compound & symmetry & method & G-modulus [GPa] & Young's modulus E [GPa] & Poisson's ratio ν & theoretical density [g cm⁻³] & bulk modulus B [GPa] & A^U \\
\hline
Ti2TaSn & #123 & r2SCAN & 65.3 & 169 & 0.30 & 9.07 & 139 & 0.97 \\
UPtIn & #189 & r2SCAN & 42.7 & 114 & 0.33 & 13.6 & 109 & 0.70 \\